Computed values

| formula | space group | system | theory | density of states within about 0.4 eV of the Fermi energy [states/eV per atom] |
|---|---|---|---|---|
| tetragonal La2Pt2Mg | P4/mbm, no. 127 | - | r2SCAN | 0.695 |
| trigonal HfPtPd2Te8 | P3m1, no. 156 | neutral Te vacancy (V_{Te}) (site 7 of 8), 36-atom supercell | PBEsol | 0.466 |